DFT results

Crystal; Space group; Functional; Remark; net spin moment [μ_B/atom]
orthorhombic CoP; Pnma; PBE0; -; 0.15
monoclinic CuF2; -; r2SCAN+D4; in its own antiferromagnetic order; 0.00
Ni2SiO4 spinel; -; PBE; in its own antiferromagnetic order; 0.00
B2 ScIr; -; HSE06; -; 0.00